Calculated properties

When HoMoO4Cl in #12 is calculated with r²SCAN+rVV10, the elastic shear modulus is 22 GPa and the Young modulus is 62 GPa. We ran r2SCAN on Cr3S4-type Co3Se4(30-1) and found that its E_surf is 0.5 J m⁻². We ran r2SCAN on Ta7Nb8TlC16 in #2 and found that its formation energy per atom is -0.4 eV/atom. When full-Heusler MgPd2Sb(331) is calculated with r²SCAN+rVV10 (remark: perhaps lowered by a distortion), the E_surf is 1.1 J m⁻². We ran r²SCAN+rVV10 on Ag2InGaSe4 in #82 and found that its volume per atom is 26 A^3/atom. When YRhGe2(105) in #71 is calculated with r2SCAN, the E_surf is 1.2 J m⁻². We ran r2SCAN on FePtSb4 in #10 and found that its calculated density is 9.15 g cm⁻³, its ΔE vs. competing phases is 52 meV/atom, its cohesion energy is 3.64 eV/atom and its density of states at the Fermi level is 0.23 per eV per atom. When AgMg2AlTe4 in #121 is calculated with HSE06, the theoretical E_g (direct) is 2.68 eV.